First-principles data

Crystal, Space group, Method, Remark, Result
LaPd4Ga8, I4/mmm, r2SCAN, -, colour parameter L* 83; a* coordinate in CIELAB color space -2; CIE 1976 b* coordinate 5; chroma C* 6
Ba5Pu2O12, "P-1, no. 2", r2SCAN, -, first-neighbor distance r(Pu–O) 1.97 angstrom; first-neighbor distance r(Ba–O) 2.52 angstrom
K2BaMgBr6, "P21/c, no. 14", r2SCAN+rVV10, -, Bader volume averaged over K sites 22.2 Å³; Bader volume averaged over Ba sites 27.9 Å³; Bader volume averaged over Mg sites 6.0 Å³; Bader volume averaged over Br sites 42.7 Å³
Sc7Pd2TeSe, "Imm2, no. 44", r2SCAN, -, unscreened Drude plasma frequency ħω_p 2.05 eV; minimum unscreened plasma energy over polarizations 0.84 eV; ħω of the lowest plasmon 14.49 eV; localised surface plasmon Q factor (−ε_1/ε_2) for 633 nm light 0.10; solar absorptance of an opaque sample 50 %; luminous transmittance of a 10 nm thick film 42 %
Rb3GeCl7, P4/mbm, r2SCAN+rVV10, -, calculated energy band gap 2.58 eV
ScTaFe2, "P4/mmm, no. 123", r2SCAN, -, Re(ε) at 633 nm 11; imaginary permittivity ε″ at 633 nm 24
Cs3Ir2O6, "R-3, no. 148", r2SCAN shifted to the HSE06 gap, -, RI at 589 nm (polarization ⊥ c) 2.05; n_c(589 nm) 1.75
URhIn, P-62m, r2SCAN, -, net magnetization 0.00 μ_B/atom
K3Pu2Cl8, "Cmmm, no. 65", r2SCAN+rVV10, -, net magnetization 0.85 μ_B/atom
LiAc3Ru2O9, "P-3m1, no. 164", r2SCAN, -, calculated energy gap for the semiconducting spin direction 2.24 eV
PdTe2Se4I2, "P-1, no. 2", r2SCAN+rVV10, -, Bader volume averaged over Pd sites 20.7 Å³; Bader volume averaged over Te sites 29.1 Å³; Bader volume averaged over Se sites 29.9 Å³; Bader volume averaged over I sites 40.7 Å³
HfZn12, "I4/mmm, no. 139", r2SCAN, "metallic, and in good metals electrons carry most of the heat", ratio of bulk modulus to shear modulus 1.75; v_l 4.73 km s⁻¹; shear sound velocity 2.69 km s⁻¹; average elastic wave velocity v_m 2.99 km s⁻¹; Debye characteristic temperature 365 K; minimum lattice thermal conductivity 0.95 W/m-K
ZrCuZn2, F-43m, r2SCAN, -, absorptive part of the interband relative permittivity at 0.5 eV 0.20; absorptive part of the interband relative permittivity at 0.75 eV 2.9; absorptive part of the interband relative permittivity at 1 eV 8.2; absorptive part of the interband relative permittivity at 1.25 eV 14; absorptive part of the interband relative permittivity at 1.5 eV 19; absorptive part of the interband relative permittivity at 2 eV 18
Mo2N, "P63/mmc, no. 194", r2SCAN, -, "absorption cross section per particle volume (C_abs/V) for a small sphere immersed in water, 400 to 700 nm 9.0 μm²/μm³; absorption cross section per particle volume (C_abs/V) for a small sphere immersed in water, 700 to 1350 nm 4.8 μm²/μm³"
Sc3Au2Hg3, "P-62m, no. 189", r2SCAN, -, first-neighbor distance r(Sc–Au) 2.83 angstrom; first-neighbor distance r(Au–Hg) 2.95 angstrom
N2TeS2, "C2/m, no. 12", HSE06, -, calculated smallest valence-to-conduction band separation at the same k-point 1.80 eV; calculated band-gap energy (incl. SOC) 0.98 eV; calculated minimum vertical band gap in the presence of SOC 1.70 eV
Tm2Co3Si5, C2/c, r2SCAN, -, N_5d(E_F) of Tm in states/(eV·Tm atom) 0.35; N_3d(E_F) of Co in states/(eV·Co atom) 0.61; N_3p(E_F) of Si in states/(eV·Si atom) 0.17
Mn2Ti2O7, C2/m, r2SCAN+U, -, average volume per atom 12.4 Å^3/atom
TlRa2Cu2CmO7, Pmm2, r2SCAN+U, -, formation enthalpy -2.00 eV atom⁻¹
SiCl2, "Pnma, no. 62", r2SCAN+rVV10, -, convex hull distance ΔE_hull 75 meV per atom; cohesive energy (E_coh) 3.66 eV atom⁻¹; density 2.02 g/cm3
Tl2NpW3O12, R-3m, r2SCAN+U, -, Bader volume averaged over Tl sites 34.9 Å³; Bader volume averaged over Np sites 16.6 Å³; Bader volume averaged over W sites 8.5 Å³; Bader volume averaged over O sites 15.0 Å³
EuHg2, "P6/mmm, no. 191", r2SCAN, "metallic, and in good metals electrons carry most of the heat", ratio of bulk modulus to shear modulus 2.50; v_l 2.37 km s⁻¹; shear sound velocity 1.21 km s⁻¹; average elastic wave velocity v_m 1.36 km s⁻¹; Debye characteristic temperature 135 K; minimum lattice thermal conductivity 0.30 W/m-K
Y2Cu3Si, "Pmm2, no. 25", r2SCAN, -, absorptive part of the interband relative permittivity at 0.5 eV 49; absorptive part of the interband relative permittivity at 0.75 eV 34; absorptive part of the interband relative permittivity at 1 eV 34; absorptive part of the interband relative permittivity at 1.25 eV 23; absorptive part of the interband relative permittivity at 1.5 eV 19; absorptive part of the interband relative permittivity at 2 eV 12
Rb3Sr2CaCl9, "P-3m1, no. 164", r2SCAN+rVV10, -, average volume per atom 33.5 Å^3/atom